DFT results

Calculations on monoclinic PtNiAl3 in P21/m, No. 11 with DFT-r2SCAN yield a mean separation ⟨d⟩ between nickel and its 11 closest neighbors of 2.582 Å.